Computed values

1. Cu2GaInSe2Te2 (100) surface (space group C2, no. 5), t_film = 8.8 Å: DFT-PBEsol IP 4.69 eV